Calculations on the (010) surface of CrAu8Ag2 in P-1 (9.8 Å film) with HISS (remark: not the ground state) yield a net magnetic moment of 0.44 μB/atom.